{"compound": "orthorhombic C5H10CdN4O4S2", "space_group": "P2_12_12_1", "method": "PBEsol+D3(BJ)", "V/N [A^3/atom]": 10.3}